DFT results

We ran PBEsol on MgFePd2 in Pmmm (remark: not the ground state; doubtful) and found that its magnetocrystalline anisotropy energy (positive for an easy axis) is 0.062 meV atom⁻¹ and its volumetric magnetocrystalline anisotropy Kmc (positive for easy axis, negative for easy plane) is 0.689 MJ/m³.
When FePt2W in #123 is calculated with LDA (remark: doubtful), the magnetocrystalline anisotropy energy (positive for an easy axis) is 0.244 meV atom⁻¹ and the volumetric magnetocrystalline anisotropy Kmc (positive for easy axis, negative for easy plane) is 2.802 MJ/m³.